Calculated properties

r2SCAN meta-GGA predicts that La5AuIn2 (space group Pbam, orthorhombic) has a states at Fermi level with spin-orbit coupling of 1.05 per eV per atom.

r2SCAN meta-GGA predicts that BaMgAl2Sn (space group Imm2) has a states at Fermi level with spin-orbit coupling of 0.24 per eV per atom.